PBE0-D3(BJ)//ωB97X-D3(BJ) gives the SnF₃(C₂H₄) + F⁻ channel of DEA to gaseous SnF₄(C₂H₄) (remark: not checked against measurements) a 0 K thermochemical limit for the reaction of 1.05 eV.
r2SCAN+rVV10 predicts that the band of the O-H stretch of hydrogen-bonded OH bonded to Si (the lower in wavenumber of 2 such; one mode per cell) at the reacting site before the step O-H* + SiH3(NiPr2) → O-SiH3* + HNiPr2 on amorphous SiO₂ with a surface OH density of 4.1 nm⁻² (1.5 nm² surface cell) (remark: one small patch, and a learned potential made the glass) has an average length of the stretching bonds of 0.973 Å, a k∥ (Cartesian, interatomic, along the bond) of 42.7 eV/Å² and a H···O H-bond distance of 1.70 Å.
PBE0-D3(BJ) on r2SCAN+rVV10 geometries predicts that the reaction P=O + HF → P(F)-OH of one molecule with one P=O bond in P2O5-SiO2 glass with an atomic ratio Si:P of 8:1 (model composition Si₃₂P₄O₇₄) (at one representative 1.45 Å bond, attacked P with P–O bond lengths of 1.45, 1.55, 1.55 and 1.59 Å, double-bonded O bound to 1 P) (remark: the same calculation in r2SCAN+rVV10 missed its lab check on reaction energies; the glass is a bond-switching model) has an energy change on reaction, starting from the free gas and the gas-free glass (negative when favoured) of 0.23 eV.
RPBE//PBE0-D3(BJ) gives the gas-phase reaction AlH(CH3)I → Al(CH3)I + H (remark: not checked against measurements) a heat of reaction, ΔH, at 298 K of 313.2 kJ/mol.
PBEsol predicts that the CsCl-type RuAl(110) / 4 atomic planes of bcc W(110) / CsCl-type RuAl(110) junction (bottom-up, matched 2:4:2 in-plane cells, ≤ 3.9% lattice strain, aligned close-packed directions) (remark: the same calculation in r2SCAN missed its lab check; an idealized interface) has an ideal work of adhesion between the tungsten layer and the RuAl above it of 5.94 J/m2.
ωB97M-V//r2SCAN+rVV10 gives the reaction Al* + 3 F* + H2(g) → Al vacancy + AlHF2(g) + HF(g) at a top Al atom (originally bonded to 5 F) on AlF₃ (amorphous) (1.39 nm² supercell) (remark: r2SCAN+rVV10 missed its lab check on which materials etch; one site of one small amorphous model) a ΔE_overall per atom removed of 5.71 eV.
PBEsol (partly with r2SCAN force constants) + T-matrix and Boltzmann transport predicts that N in an interstitial position in diamond (C) (electrically neutral, paramagnetic with 1 unpaired e⁻) (remark: the same calculation in r2SCAN missed its lab check; leaves out scattering by the defect's spin or reorientation; from a small supercell, whose images affect the defect strongly) has a threshold defect concentration (10% decrease in lattice thermal conductivity κ_lat, 300 K) of 2.7e+18 cm^-3 and a threshold defect concentration (50% decrease in lattice thermal conductivity κ_lat, 300 K) of 4.1e+19 cm^-3.
CCSD(T)//ωB97X-D3(BJ) gives dissociative electron attachment to gas-phase BHI₂ yielding BHI⁻ + I (remark: not checked against measurements) a 0 K thermochemical limit for the reaction of 2.24 eV.
ωB97M-V//ωB97X-D3(BJ) predicts that anion dissociation (GeH₃Cl⁻ → GeH₂Cl + H⁻, gas phase) (remark: not checked against measurements) has a dissociation energy at 0 K of 2.88 eV.
r2SCAN gives the fcc Cu(001) / 4 atomic planes of rock-salt TiN(001) / fcc Cu(001) junction (bottom/middle/top, surface cell ratio 13:10:13, ε_max = 2.4%, in-plane rotation of close-packed rows between adjacent crystals 15° (lower interface), 15° (upper interface)) (remark: this method missed its lab check; an idealized interface) an interfacial adhesion energy of the top Cu on TiN of 1.29 J/m2.
PBEsol on HSE06 geometries predicts that a C dangling bond (backed by three Si, a C adatom on the hollow site) (charge +1; 0.3 Å into the amorphous SiO2 from the interface at the Si face (0001) of 4H-SiC; nearest its centre are C at 0.0 Å, Si at 2.0 Å and Si at 2.0 Å) in a stack of model 4 of the polar SiO₂/4H-SiC interfaces (remark: atoms' shifts narrowly missed their lab check; one small model of the interface) has an initial-state shift in the 1s binding energy of one carbon atom caused by the defect centered 0.0 Å away of 2.65 eV, a defect-induced Si 2p XPS binding energy shift in the initial-state approximation, averaged over 3 atoms located 2.0 Å from the center of the defect of 0.76 eV, a defect-induced C 1s XPS binding energy shift in the initial-state approximation, averaged over 3 atoms located 2.6 Å from the center of the defect of 1.00 eV, an initial-state shift in the 1s binding energy of one oxygen atom caused by the defect centered 3.2 Å away of 0.43 eV, an initial-state shift in the 1s binding energy of one oxygen atom caused by the defect centered 3.3 Å away of 0.31 eV and a defect-induced O 1s XPS binding energy shift in the initial-state approximation for the one atom of the lower-valued of 2 types located 3.6 Å from the center of the defect of 0.18 eV.
r2SCAN+rVV10 on r2SCAN geometries predicts that interstitially incorporated Ga in amorphous AlN (mean of per-cell minimum-energy sites) (remark: not checked against measurements; a learned potential made the glass; charge or spin leaves the guest in some cells) has a (+1/0) charge transition level above the VBM of 2.16 eV.
PBEsol ΔSCF on r2SCAN geometries gives the F-Na pair (F_O–Na_Zn) in zinc oxide ZnO (charge 0, atom: F with 3 Zn at 2.10 to 2.13 Å and 1 Na at 2.19 Å, part of the defect) (remark: such values missed their lab check, which had only other elements) a F 1s core-level shift with respect to F_O in the +1 charge state of -0.37 eV.
RPBE//rev-vdW-DF2 predicts that *CH₃NCN → *CH₃N + *CN on the Si-terminated (111) facet of CoSi₂ has a forward activation barrier from the adsorbed reactant of 1.05 eV.
B2GP-PLYP-D3(BJ)//ωB97X-D3(BJ) gives the gas-phase dissociative ionization e⁻ + CHClBr → CHBr + Cl⁺ + 2 e⁻ (remark: not checked against measurements; a ground state's spin is unsure) a 0 K thermochemical limit for the reaction of 16.57 eV.
B3LYP-D4/C-PCM gives the third transition state in the aqueous cleavage of the Si-N bond of Si(NH2)3-NHSi(NH2)3 (a cluster model of silicon nitride) by water (3 further explicit waters, in pure water, associative path; at this point: Si-N breaks) a silicon–nitrogen separation along the bond to the leaving group of 2.481 Å and a magnitude of the unstable-mode frequency of 122 1/cm.
r2SCAN-D4/SMD//B3LYP-D4 predicts that the aqueous SiH(SiH₃)(OH)-SiH₃ + H2O reaction assisted by H₃PO₄ (Si–Si cleavage in a cluster model of silicon) (explicit solvation by 3 further H2O, 1 mol dm⁻³ etchant, by an associative mechanism) (remark: this method missed its lab check; the change with temperature is unreliable) has a base-10 logarithm of the per-bond Eyring rate in s⁻¹ at 80 °C and an etchant concentration of 1 mol L⁻¹ of -3.8 and a base-10 logarithm of the per-bond Eyring rate in s⁻¹ at 160 °C and an etchant concentration of 1 mol L⁻¹ of -2.7.
optB88-vdW//rev-vdW-DF2 predicts that the reaction CuI* → Cu* + I* on Al-terminated θ-CuAl2(001) (remark: the same calculation in rev-vdW-DF2 missed its lab check; the saddle has no imaginary mode on a rigid slab; the surface itself rearranges) has a forward activation barrier from the adsorbed reactant of 0.28 eV and an ETS relative to the gas-phase reactant of -2.90 eV.
ωB97X-D3(BJ) gives gaseous SnF2Cl2⁺ (doublet, cation of: dichlorodifluorotin) a center-to-ligand Sn-F separation of 1.852 Å, a center-to-ligand Sn-Cl separation of 2.332 Å, a Cl–Sn–Cl interatomic angle of 71 degrees, a Cl–Sn–F valence angle of 116 degrees and a F–Sn–F interatomic angle of 115 degrees.
HSE06 on r2SCAN geometries predicts that the (111) intrinsic stacking fault in cubic gallium phosphide GaP (No. 216) (2% biaxial tensile strain in the plane, periodic repeat of 44 Å) (remark: not checked against measurements; a shift away from the gap comes only from the repetition) has a calculated narrowing of the energy gap Eg of 0.128 eV, a ΔEv relative to the perfect crystal of -0.009 eV and a conduction-band-edge shift with respect to the defect-free crystal, ΔE_CBM of -0.138 eV.
r2SCAN predicts that an O atom (bonded to 3 In and 1 Zn; 2.99 Å from the defect) at an O vacancy (charge +2; the missing O was bonded to 2 In and 2 Zn; nearest metals Zn at 2.3 Å, In at 2.5 Å, In at 2.7 Å, Zn at 3.1 Å and Zn at 3.2 Å) in amorphous In-Zn oxide (In:Zn = 1:1) (remark: such values missed their lab check; a learned potential made the glass) has a ¹⁷O QCC (C_Q) of -2.23 MHz and a η (EFG) of 0.70.
harmonic transition-state theory on rev-vdW-DF2 predicts that the reaction RhCl(CO)2* → Rh(CO)2* + Cl* on Rh(111) precovered with 7.9 CO per nm² (1.01 nm² cell) (remark: this method missed its lab check on clean surfaces' barriers; an adsorbed state may be short-lived; the barrier may be too high, as the path starts above the reactants' lowest state; the layer rearranges into a higher form than its reference, and a lower one may exist; may be too fast, as any rise to the separated fragments isn't counted) has a log10 of the rate constant of the forward reaction in s⁻¹ at 200 °C of 8.1, a log10 of the rate constant of the forward reaction in s⁻¹ at 300 °C of 9.0 and a log10 of the rate constant of the forward reaction in s⁻¹ at 400 °C of 9.7.
RPBE at r2SCAN's lattice gives Be on Ga's site next to O on N's site in wurtzite GaN (P63mc) (charge 0, C3v symmetry, local vibrational mode: the 3rd highest of 4, 2-fold degenerate, in a phonon gap) (remark: its lab check passed, but had no case like this) a harmonic wavenumber ν̃ of 443 1/cm.
scalar-relativistic r2SCAN predicts that an isolated pair of neutral Ge and As atoms (lowest electronic state found) has an energy of the HOMO with the atoms 0.25 Å apart of -1.47 eV, an energy of the HOMO with the atoms 0.3 Å apart of -1.60 eV, an energy of the HOMO with the atoms 0.35 Å apart of -2.49 eV, an energy of the HOMO with the atoms 0.4 Å apart of -4.03 eV, an energy of the HOMO with the atoms 0.45 Å apart of -3.98 eV and an energy of the HOMO with the atoms 0.5 Å apart of -3.02 eV.